PbCa₂Br₆ (space group P-31m, #162) / DFT-HSE06 / calculated smallest valence-to-conduction band gap at the same k-point 4.649 eV
In₂SbSe (space group P4/mmm, #123), Sn_In (next to 2 Sb and 4 Se), sublattice concentration 1/16 / DFT-HSE06 (remark: doubtful) / substitution energy 0.23 eV
AgPd₂Sc₂ (space group P4/mbm, #127) / PET-OMAD-S (machine-learned potential) / ΔHf -0.71 eV per atom
Ni₁₄FeMn (space group P4/mmm, #123), V_Ni⁰ (site 3 of 5), calculated in a cell of 32 atoms / DFT-r2SCAN / mean density of states in a window of roughly ±0.4 eV centred on EF 0.933 states/eV per atom / DOS spin polarization near EF -68.09 % / net μ_spin per cell 32.77 μ_B / largest atomic spin magnetic moment 3.612 μ_B
Y₃PBi₂ (space group P-3m1, #164) / DFT-PBEsol / mean density of states in a window of roughly ±0.2 eV centred on EF 0.239 states/eV per atom
Co₇RuSi₈ (space group R3, #146) / vdW-DF2 / mean density of states in a window of roughly ±0.4 eV centred on EF 0.543 states/eV per atom
ordered KLiS₀.₅Se₀.₅ (space group P4mm, #99), V_Li⁰, 24-atom supercell, referenced to the pure elements / AM05 (remark: doubtful: it includes the strain energy of another functional's geometry) / defect formation enthalpy ΔHf 3.01 eV
Zn₂CdO₃(100) surface (space group I-4m2, #119), 8.3 Å thick layer / DFT-HSE06 / surface energy 0.90 J/m^2
Ga₇Zn₅La (space group C2, #5), V_Zn⁰ (next to 7 Ga and 3 Zn), 26-atom supercell, referenced to the pure elements / DFT-PBEsol (remark: doubtful) / defect formation enthalpy ΔHf -0.07 eV
ordered Hf₀.₂₅Zr₀.₅Ti₀.₂₅O₂ (space group P-42m, #111), Zrᵢ⁰, calculated in a cell of 24 atoms / DFT-r2SCAN / maximum change in position of a host atom 0.144 Å
IrScY (space group Pnma, #62) / PET-OMAD-S (machine-learned potential) (remark: doubtful: it relaxed to a cell whose proportions differ from the given one's by over 8%) / GH 20.19 GPa / Young's modulus (Voigt–Reuss–Hill average) 56.66 GPa / ν_VRH 0.403 / polycrystalline longitudinal elastic wave velocity vl 3.815 km s⁻¹ / polycrystalline transverse sound velocity 1.537 km s⁻¹ / elastic Debye temperature θD 187.5 K
NiHfGe(110) surface (space group F-43m, #216), 6.1 Å thick layer / DFT-r2SCAN / mean nearest-neighbor separation 2.446 Å / vertical distance between the film's topmost and bottommost nuclei 4.127 Å / min. internuclear distance 2.424 Å
Al₃CuNi₂(110) surface (space group P4/mmm, #123), 4.1 Å thick layer / DFT-HSE06 / electron work function 4.76 eV
NiRh₃(110) surface (space group Pmmm, #47), 6.5 Å thick layer / HSEsol / mean density of states in a window of roughly ±0.2 eV centred on EF 0.562 states/eV per atom / DOS spin polarization near EF -34.01 % / largest atomic spin magnetic moment 1.437 μ_B
AlNb₄B (space group P4/mcc, #124) / DFT-HSE06 / calculated E_gap 0.00 eV
Sr2LuBiO6 (space group P21/c), (010) surface, 5.9 Å film / HSE12s+SOC / calculated smallest valence-to-conduction band gap at the same k-point 2.930 eV
CuThPO(100) surface (space group P4/nmm, #129), 3.9 Å thick layer / BEEF-vdW / electron affinity (EA) 4.09 eV
SrVP2O8 (space group C2/m), neutral Sr vacancy, 48-atom cell / HISS / calculated energy of the lowest unoccupied state relative to the highest occupied state 2.107 eV / net μ_spin per cell 2 μ_B / largest atomic spin magnetic moment 0.832 μ_B
Tl₂SeBr₆(101) surface (space group I4/m, #87), 17.7 Å thick layer / DFT-r2SCAN / ionization potential 6.81 eV
Sn₄In₂PdSr₂ (space group I4/mmm, #139), Pdᵢ⁰, calculated in a cell of 36 atoms / DFT-PBEsol / mean density of states in a window of roughly ±0.4 eV centred on EF 0.462 states/eV per atom
Cu₈VNb₃ (space group C2/m, #12) / DFT-PBEsol (remark: doubtful: it relaxed to a cell whose proportions differ from the given one's by over 8%) / mean density of states in a window of roughly ±0.4 eV centred on EF 0.629 states/eV per atom / alloy formation enthalpy from the Immm parent compounds NbCu₂ and VCu₂ 0.064 meV/atom
InPd₄Sc₂Y (space group R-3m, #166), Sc_Y⁰, 32-atom supercell, referenced to the pure elements / DFT-PBEsol / defect formation enthalpy ΔHf -0.27 eV
In₁₁Ti₅ (space group P4mm, #99), Sn_In (site 1 of 7), sublattice concentration 1/22 / r2SCAN+SOC / mean density of states in a window of roughly ±0.4 eV centred on EF 0.510 states/eV per atom
Sc8P3S4O (space group R-3m), C substituting for P, 1 in 6 / HISS / mean density of states in a window of roughly ±0.4 eV centred on EF 0.278 states/eV per atom
SnNiRhLaSb(100) surface (space group P4/nmm, #129), 6.6 Å thick layer / r2SCAN+rVV10 (remark: doubtful) / mean density of states in a window of roughly ±0.2 eV centred on EF 0.690 states/eV per atom
TaFe4Rh (space group F-43m), Ru substituting for Fe, 1 in 16 / mBEEF (remark: doubtful: it includes the strain energy of another functional's geometry) / substitution energy 0.21 eV
Al₅Ni₄Co(110) surface (space group C2/m, #12), 7.6 Å thick layer / HSEsol / calculated E_gap 0.00 eV
SrNi4O8 (space group R-3m), Mg substituting for Ni (site 1 of 2), 6.25% Mg / HSE03 / net μ_spin per cell 6 μ_B / largest atomic spin magnetic moment 1.669 μ_B
Ni₃Ge₂ (space group R-3m, #166) / HISS / mean density of states in a window of roughly ±0.2 eV centred on EF 0.395 states/eV per atom
Ni₇Sc₃P₄ (space group C2/m, #12), Pt_Ni (site 2 of 4), sublattice concentration 1/14 / DFT-HSE06 / mean density of states in a window of roughly ±0.4 eV centred on EF 0.393 states/eV per atom
AlPt₃Ca₂Si₄ (space group C222, #21) / DFT-r2SCAN / a-axis length 5.796 Å / b lattice parameter 5.822 Å / unit cell dimension c 10.36 Å
TlHg₂AgS₄ (space group I-42m, #121) / DFT-r2SCAN / a-axis length 5.933 Å / unit cell dimension c 11.76 Å